Simulation summary

We ran LDA on Bi6Te5Se [P3m1] (-1% biaxial strain parallel to (0001)) (remark: doubtful: it includes the strain energy of another functional's geometry) and found that its energy relative to the unstrained structure is 0.598 meV atom⁻¹.